Calculated properties

the Σ5 (110)/(7-10)[001] asymmetric tilt grain boundary in bcc Nb was studied in r²SCAN (remark: may depend on the cell's size), where its minimum Nb-Nb internuclear distance equals 2.57 Å.
NbP2 (C2/m) was studied in rev-vdW-DF2, where its closest Nb–Nb separation equals 2.978 Å, its closest Nb-P contact equals 2.577 Å and its closest P–P separation equals 2.213 Å.